crystal; symmetry; case; method; remark; result
otherwise H-covered Si(001)-2×1; -; reaction BCl3(g) → BCl2* + Cl* (dissociative adsorption) at neighbouring atoms of two dimers in one row (bare Si and bare Si), 2.36 nm² cell; rev-vdW-DF2//r2SCAN+rVV10; not checked against measurements; reaction energy ΔE, separated reactants → product -2.55 eV
the aqueous cleavage of the Si-O bond of Si(OH)3-OSi(OH)3 (a cluster model of SiO2) by OH⁻; -; 1 further explicit water, etchant at 1 mol/L, associative path; DLPNO-CCSD(T)/CBS//B3LYP-D4 plus ωB97M-V/SMD solvation; "this method missed its lab check; the change with temperature is unreliable; with so few waters the separated reactants lie too high, so the etchant seems too reactive"; log10 of the Eyring rate constant per bond (s⁻¹) at 80 °C and 1 M etchant 4.6
gaseous SiBr(NMe2); -; name: bromo(dimethylamido)silicon; ωB97X-D3(BJ); -; energy of zero-point vibrations 2.315 eV
Rh (rhodium metal); #225; Mo in solid solution; r²SCAN; "this method missed its lab check on differences between solutes; this route is in doubt"; equilibrium Ea for diffusion via vacancies, from the ground-state site 3.94 eV